GeN₄SiSn in Cm, monoclinic by DFT-PBEsol -> bulk modulus 228 GPa
PtPdSn2 in P-3m1 by DFT-PBE -> bulk modulus 113 GPa